Simulation summary

We ran r2SCAN+U on Be₂V(PO₄)₂ (P2₁/c, monoclinic) and found that its bulk modulus is 107 GPa.
We ran r2SCAN meta-GGA on Ba₂V₂Se₅ (I4/mmm, tetragonal) and found that its calculated band gap is 0.00 eV.
We ran a fit to the RPA's screening (on r2SCAN's bands) on potassium chlorate (I4̄2m, tetragonal) and found that its inverse range of the screening is 1.38 Å⁻¹.
When MgCo2Si4O10F2 (C2/m) is calculated with r2SCAN+U+rVV10, the volume is 11.7 Å³/atom.
When Sr₄HfTiO₈ (Pbam, orthorhombic) is calculated with r2SCAN meta-GGA, the volume is 14.3 Å³/atom.
When SrLaFe₃O₇ (P2₁, monoclinic) is calculated with HSE06 hybrid DFT, the calculated band gap is 4.25 eV.
We ran r2SCAN meta-GGA on LiHf₂O₃(BO₃) (P2₁/c, monoclinic) and found that its density is 7.43 g/cm³ and its cohesive energy is 7.02 eV/atom.
When cubic perovskite SrFeO3 (Pm-3m) is calculated with r2SCAN meta-GGA, the volume is 11.2 Å³/atom.
When the (1 1 2) WPt₃ surface (I4/mmm, tetragonal) is calculated with r2SCAN meta-GGA, the work function is 5.37 eV.
When Nb2SeS2 (P21/m) is calculated with r2SCAN+rVV10, the volume is 19.0 Å³/atom.
When Hf₄NbC₄ (I4/m, tetragonal) is calculated with r2SCAN meta-GGA, the shear modulus is 142 GPa and the Young's modulus is 348 GPa.
When Mn₃MoN₄ (Pnma, orthorhombic) is calculated with r2SCAN meta-GGA, the volume is 12.9 Å³/atom.
We ran r2SCAN meta-GGA on RaSnWO₆ (Pnma, orthorhombic) and found that its calculated band gap is 2.79 eV.
We ran r2SCAN meta-GGA on LuCrCoSi₂ (P4/nmm, tetragonal) and found that its shear modulus is 92 GPa and its Young's modulus is 225 GPa.
When EuYBiAuO6 (P-1) is calculated with r2SCAN meta-GGA, the volume is 14.6 Å³/atom.
When AgCuO₂ (C2/m, monoclinic) is calculated with HSE06 hybrid DFT, the net moment is 0.00 μB/atom.